DFT results

formula & space group & case & functional & remark & result \\
\hline
CoPdSi$_4$ & R-3m & V$_{\mathrm{Co}}^{×}$ center, 24-site supercell & GGA-PBEsol & - & electronic DOS in a window of about ±0.4 eV centered on the Fermi energy 0.278 states/eV per atom \\
Cs$_2$PoI$_6$ & Fm-3m & (111) facet, 6.8 Å thick film & GGA-PBEsol & - & surface energy γ 0.05 J/m² \\
Nb$_5$Mo$_4$ & I4/mmm & (110) facet, 20.4 Å thick film & r²SCAN & - & surface energy γ 2.59 J/m² \\
CdBiO3 & R3 & - & HSE & - & E$_f$ -0.96 eV/atom \\
Cs$_3$PdH$_5$ & P4/mbm & V$_{\mathrm{Cs}}^{×}$ center (10-fold site), 36-atom cell, chemical potentials of the pure elements & SevenNet-l3i5 (machine-learned potential) & - & formation energy 1.20 eV \\
Ti3WAl2C2 & P3m1 & Zr substituting for Ti (site 2 of 3), 1 in 12 & optB86b-vdW & - & electronic DOS in a window of about ±0.4 eV centered on the Fermi energy 0.397 states/eV per atom \\
NiS6F2 & C2/m & sheet, 2 layers & HSE & not the ground state; doubtful: the k-points may have missed a band edge, or a crossing of bands & theoretical energy band gap 2.49 eV \\
V3SiC & Cmcm & - & PET-MAD-S 1.6 (machine-learned potential) & without LO-TO splitting & top zone-centre optical mode 734 cm⁻¹ \\